Hf₃S₅Te (No. 157), neutral tellurium monovacancy (V_Te), 54-atom supercell, elemental reference states by DFT (r2SCAN) (remark: doubtful: it includes the strain energy of another functional's geometry) => ΔE_f 2.73 eV
YAuSi (No. 62), neutral silicon-on-gold antisite (Si_Au), 24 atoms per supercell by DFT (PBEsol) => mean radial shift ⟨Δr⟩ of the defect's first neighbours (negative if inward) -0.057 Å, displacement d_max of the most displaced host atom 0.156 Å